Simulation summary

With CCSD(T)//ωB97X-D3(BJ), we obtain for the gas-phase ion-pair formation e⁻ + ZnMe2(NCMe) → ZnMe(NCMe)⁺ + CH3⁻ + e⁻ (NCMe: acetonitrile) (remark: not checked against measurements) a thermochemical threshold Eth(0 K) of 7.91 eV. With ωB97M-V//ωB97X-D3(BJ), we obtain for the gas-phase dissociative ionization e⁻ + Fe(dmbd)(CO)3 → Fe(dmbd)(CO)2 + CO⁺ + 2 e⁻ (dmbd: 2,3-dimethylbutadiene) (remark: not checked against measurements; the double hybrid and the other functionals disagree; a ground state's spin is unsure) a thermochemical threshold Eth(0 K) of 15.81 eV. With CCSD(T)//ωB97X-D3(BJ), we obtain for the gas-phase dissociative ionization e⁻ + GeMe(OMe)2 → GeMe(OMe)⁺ + OCH3 + 2 e⁻ (remark: not checked against measurements) a thermochemical threshold Eth(0 K) of 10.51 eV. Calculations on the gas-phase dissociative electron attachment e⁻ + SeMe(OSiMe3) → Se(OSiMe3)⁻ + CH3 with B2GP-PLYP-D3(BJ)//ωB97X-D3(BJ) (remark: not checked against measurements) yield a thermochemical threshold Eth(0 K) of 0.51 eV.